Computed values

Q: What does HISS give for a vacant O site near the interface of SiO2 on the (001) surface of Si0.5Ge0.5 strained to Si (0.9 Å into the Si0.5Ge0.5 from interface 1, total charge 0, reaction: among the atoms of Si-Si + NH3, a step that breaks N-H and forms Si-H) (remark: one path at one site in one model; not checked against measurements)?
A: The initial-state energy, E_IS, with the lone neutral site and NH3 in the gas phase as the energy zero is -0.17 eV and the final-state energy on the reaction path, measured from the unreacted neutral site and isolated NH3 is -0.76 eV.